DFT results

formula, space group, method, volume [Å³ per atom]
CdMg₂BeTe₄, "Cm, No. 8", DFT (PBEsol), 30.4